First-principles data

At the rev-vdW-DF2 level, aniline adsorbed on bare WC(0001), ending in W (coverage 1.14 per nm², intact) shows a shortest C_ads–W_surf bond distance of 2.23 Å.